First-principles data

r2SCAN+D4 gives As2O3Te2Cl8 (I-4) a mass per unit volume of 3.01 g cm⁻³.
r²SCAN predicts that tetragonal MgFe2P2 (I4/mmm) has a mass per unit volume of 5.12 g cm⁻³, an energy above the lowest-energy combination of other phases of 77 meV atom⁻¹, an energy of cohesion of 4.01 eV/atom and a D(EF) of 0.42 per eV per atom.
r2SCAN+rVV10 predicts that tetragonal Sr2Au5Cd6O2 (I4/mmm) has a mass per unit volume of 11.18 g cm⁻³, an energy above the lowest-energy combination of other phases of 69 meV atom⁻¹, an energy of cohesion of 3.34 eV/atom and a D(EF) of 0.19 per eV per atom.
r²SCAN predicts that NaLi5Sb2 (P4/mmm) has a mass per unit volume of 3.35 g cm⁻³, an energy above the lowest-energy combination of other phases of 11 meV atom⁻¹ and an energy of cohesion of 2.47 eV/atom.
r2SCAN+rVV10 gives triclinic KB2F7 (P1) a mass per unit volume of 2.49 g cm⁻³, an energy above the lowest-energy combination of other phases of 10 meV atom⁻¹ and an energy of cohesion of 5.14 eV/atom.
r2SCAN+rVV10 predicts that Rb2ZrBr6 (Fm-3m) has a mass per unit volume of 4.14 g cm⁻³, an energy above the lowest-energy combination of other phases of -78 meV atom⁻¹ and an energy of cohesion of 3.70 eV/atom.
r²SCAN predicts that orthorhombic Sr3P4 (Fdd2) has a mass per unit volume of 3.51 g cm⁻³, an energy above the lowest-energy combination of other phases of -16 meV atom⁻¹ and an energy of cohesion of 3.85 eV/atom.
Experiment gives GeTe (R3m) a density of 6.19 g/cm³ (298 K) and a cohesive energy of 589 kJ/mol (heats of formation). r2SCAN+rVV10 predicts that orthorhombic GeTe (Pnma) has a mass per unit volume of 5.85 g cm⁻³ and an energy of cohesion of 3.28 eV/atom.